Calculated properties

Crystal  Symmetry  Case  Method  Remark  Result
B-tantalum pentoxide  C2/c  Co_{Ta}, with the pure elements as reservoirs  HSE06  an unsure finite-size correction; a hybrid suits this metal reservoir poorly; not checked against measurements  charge-state +6 formation energy (E_F at the VB maximum) 3.36 eV
MgSe2Zn  P-4m2  F_{i}, an ordered alloy, in the growth that favours it most, with chemical potentials relative to the elements of -4.38 eV for F  r2SCAN+rVV10 with HSE06 band edges  a lower state may be missing; not checked against measurements  charge-state +1 formation energy (E_F at the VB maximum) 1.30 eV; charge-state -1 formation energy (E_F at the VB maximum) 2.66 eV; ΔH_f (E_F = E_VBM + E_g/2) 1.19 eV
YAG garnet  -  Re_{Y}, in the growth that favours it most, with chemical potentials relative to the elements of 0 eV for Re and -6.38 eV for Y  r2SCAN with HSE06 band edges  not checked against measurements  charge-state +2 formation energy (E_F at the VB maximum) -3.11 eV; charge-state +1 formation energy (E_F at the VB maximum) -0.45 eV; charge-state 0 formation energy (E_F at the VB maximum) 3.51 eV; charge-state -1 formation energy (E_F at the VB maximum) 8.48 eV; charge-state -2 formation energy (E_F at the VB maximum) 14.20 eV; ΔH_f (E_F = E_VBM + E_g/2) 2.67 eV
AlAs8Ga7  F-43m  Ir_{Al}, an ordered alloy, with the pure elements as reservoirs  HSE06  a hybrid suits this metal reservoir poorly; not checked against measurements  charge-state +2 formation energy (E_F at the VB maximum) 2.03 eV; charge-state -1 formation energy (E_F at the VB maximum) 3.71 eV
cubic gallium phosphide  -  Pt_{Ga}, in the growth that favours it most, with chemical potentials relative to the elements of -1.09 eV for Pt and -0.41 eV for Ga  r2SCAN with HSE06 band edges  not checked against measurements  charge-state +1 formation energy (E_F at the VB maximum) 1.90 eV; charge-state 0 formation energy (E_F at the VB maximum) 2.46 eV; charge-state -1 formation energy (E_F at the VB maximum) 3.36 eV; charge-state -2 formation energy (E_F at the VB maximum) 4.97 eV; charge-state -3 formation energy (E_F at the VB maximum) 7.18 eV; ΔH_f (E_F = E_VBM + E_g/2) 2.23 eV
Zn4SeS3  P-43m  interstitial Al, an ordered alloy, in the growth that favours it most, with chemical potentials relative to the elements of -0.28 eV for Al  r2SCAN with HSE06 band edges  a lower state may be missing; an unsure finite-size correction; not checked against measurements  charge-state +3 formation energy (E_F at the VB maximum) -1.82 eV; ΔH_f (E_F = E_VBM + E_g/2) 2.73 eV
AlGa3P4  P-43m  W_{i}, an ordered alloy, in the growth that favours it most, with chemical potentials relative to the elements of 0 eV for W  r2SCAN with HSE06 band edges  a lower state may be missing; the defect may not keep this charge in a larger cell; an unsure finite-size correction; not checked against measurements  charge-state +4 formation energy (E_F at the VB maximum) 3.95 eV
Al8As7Sb  F-43m  Mo_{Al}, an ordered alloy, on the 16e site with 3 As + 1 Sb neighbours at a mean 2.49 Å, in the growth that favours it most, with chemical potentials relative to the elements of -0.16 eV for Mo and -0.54 eV for Al  r2SCAN with HSE06 band edges  the defect may not keep this charge in a larger cell; not checked against measurements  charge-state +2 formation energy (E_F at the VB maximum) 2.07 eV
AlGaSb2  P-4m2  Gd_{Al}, an ordered alloy, in the growth that favours it most, with chemical potentials relative to the elements of -2.44 eV for Gd and -0.1 eV for Al  r2SCAN+rVV10 with HSE06 band edges  not converged with the cell's size; the guest's 4f shell is frozen; not checked against measurements  charge-state -1 formation energy (E_F at the VB maximum) 3.79 eV
Al2SbAs  P-4m2  W on Al's site, an ordered alloy, in the growth that favours it most, with chemical potentials relative to the elements of 0 eV for W and -0.48 eV for Al  r2SCAN+rVV10 with HSE06 band edges  not checked against measurements  charge-state +3 formation energy (E_F at the VB maximum) 3.66 eV; charge-state +2 formation energy (E_F at the VB maximum) 2.97 eV; charge-state +1 formation energy (E_F at the VB maximum) 2.67 eV; charge-state 0 formation energy (E_F at the VB maximum) 3.58 eV; charge-state -1 formation energy (E_F at the VB maximum) 5.09 eV; charge-state -2 formation energy (E_F at the VB maximum) 7.05 eV
HfZrO4  P-1  Gd on Hf's site, an ordered alloy, with the pure elements as reservoirs  HSE06  a hybrid suits this metal reservoir poorly; the guest's 4f shell is frozen; not checked against measurements  charge-state +1 formation energy (E_F at the VB maximum) 2.46 eV
stibnite antimony trisulfide  Pnma  N_{i}, in the growth that favours it most, with chemical potentials relative to the elements of -1.03 eV for N  r2SCAN+rVV10 with HSE06 band edges  a lower state may be missing; not checked against measurements  charge-state +4 formation energy (E_F at the VB maximum) 1.05 eV; charge-state +3 formation energy (E_F at the VB maximum) 1.48 eV; charge-state +2 formation energy (E_F at the VB maximum) 2.19 eV; charge-state +1 formation energy (E_F at the VB maximum) 2.63 eV; charge-state 0 formation energy (E_F at the VB maximum) 3.16 eV; charge-state -1 formation energy (E_F at the VB maximum) 3.72 eV
Ge4SeS3  P-1  P on S's site, an ordered alloy, on the 2i site with 3 Ge neighbours at a mean 2.44 Å, in the growth that favours it most, with chemical potentials relative to the elements of -0.09 eV for P and -0.6 eV for S  r2SCAN+rVV10 with HSE06 band edges  not checked against measurements  charge-state +1 formation energy (E_F at the VB maximum) 1.18 eV; charge-state 0 formation energy (E_F at the VB maximum) 1.12 eV; charge-state -1 formation energy (E_F at the VB maximum) 1.19 eV; ΔH_f (E_F = E_VBM + E_g/2) 0.38 eV
silicon carbodiimide nitride  Aea2  S_{N}, on the 8b site with 1 C neighbours at a mean 1.21 Å, with chemical potentials relative to the elements of 0 eV for S and 0 eV for N  r2SCAN with HSE06 band edges  the host itself is unstable; the chemical potentials are unsure; not converged with the cell's size; not checked against measurements  charge-state -2 formation energy (E_F at the VB maximum) 10.70 eV
monoclinic arsenic telluride  -  K_{As}, on the 4i site with 3 Te neighbours at a mean 2.67 Å, in the growth that favours it most, with chemical potentials relative to the elements of -2.15 eV for K and 0 eV for As  r2SCAN+rVV10 with HSE06 band edges  a lower state may be missing; not checked against measurements  charge-state -2 formation energy (E_F at the VB maximum) 1.74 eV; ΔH_f (E_F = E_VBM + E_g/2) 0.98 eV
alpha-tellurium dioxide  P41212  Pd_{Te}, in the growth that favours it most, with chemical potentials relative to the elements of -0.08 eV for Pd and -0.97 eV for Te  r2SCAN with HSE06 band edges  not checked against measurements  charge-state +4 formation energy (E_F at the VB maximum) 0.42 eV; charge-state +3 formation energy (E_F at the VB maximum) 0.88 eV; charge-state +1 formation energy (E_F at the VB maximum) 2.23 eV; charge-state 0 formation energy (E_F at the VB maximum) 3.04 eV; charge-state -1 formation energy (E_F at the VB maximum) 4.14 eV; charge-state -2 formation energy (E_F at the VB maximum) 5.74 eV
ferroelectric LiTaO3  R3c  Fe on Ta's site, in the growth that favours it most, with chemical potentials relative to the elements of -2.65 eV for Fe and -8.51 eV for Ta  r2SCAN with HSE06 band edges  an unsure finite-size correction; not checked against measurements  charge-state +5 formation energy (E_F at the VB maximum) -2.16 eV
1T-hafnium disulfide  P-3m1  K_{Hf}, with the pure elements as reservoirs  HSE06  a lower state may be missing; a hybrid suits this metal reservoir poorly; not checked against measurements  charge-state -3 formation energy (E_F at the VB maximum) 9.38 eV
B-niobium pentoxide  C2/c  B_{O}, on the 8f site with 2 Nb neighbours at a mean 1.94 Å, in the growth that favours it most, with chemical potentials relative to the elements of -1.87 eV for B and -3.19 eV for O  r2SCAN with HSE06 band edges  a lower state may be missing; an unsure finite-size correction; not checked against measurements  charge-state +5 formation energy (E_F at the VB maximum) -13.94 eV; ΔH_f (E_F = E_VBM + E_g/2) -3.78 eV
Bi3SbTe6  R-3m  Mo_{i}, an ordered alloy, in the growth that favours it most, with chemical potentials relative to the elements of -0.48 eV for Mo  r2SCAN+rVV10 with HSE06 band edges  a lower state may be missing; not checked against measurements  charge-state +6 formation energy (E_F at the VB maximum) 2.14 eV; charge-state +3 formation energy (E_F at the VB maximum) 1.15 eV; charge-state +2 formation energy (E_F at the VB maximum) 1.58 eV; charge-state +1 formation energy (E_F at the VB maximum) 2.18 eV; charge-state 0 formation energy (E_F at the VB maximum) 2.80 eV; charge-state -4 formation energy (E_F at the VB maximum) 6.25 eV
HfO2  Pca21  Fe on Hf's site, in the growth that favours it most, with chemical potentials relative to the elements of -2.59 eV for Fe and -9.15 eV for Hf  r2SCAN with HSE06 band edges  a lower state may be missing; not checked against measurements  charge-state +4 formation energy (E_F at the VB maximum) 0.70 eV
InAlP2  P-4m2  Mn on Al's site, in the growth that favours it most, with chemical potentials relative to the elements of -0.71 eV for Mn and -0.98 eV for Al  r2SCAN with HSE06 band edges  the defect may not keep this charge in a larger cell; not checked against measurements  charge-state +2 formation energy (E_F at the VB maximum) 1.11 eV
GeSi3  P-4m2  Pt_{i}, an ordered alloy, in the growth that favours it most, with chemical potentials relative to the elements of -1.38 eV for Pt  r2SCAN with HSE06 band edges  a lower state may be missing; the defect may not keep this charge in a larger cell; not checked against measurements  charge-state -1 formation energy (E_F at the VB maximum) 3.94 eV
magnesium aluminate spinel  -  Sr_{Mg}, in the growth that favours it most, with chemical potentials relative to the elements of -5.35 eV for Sr and -4.89 eV for Mg  r2SCAN with HSE06 band edges  not checked against measurements  charge-state 0 formation energy (E_F at the VB maximum) 2.71 eV; ΔH_f (E_F = E_VBM + E_g/2) 2.71 eV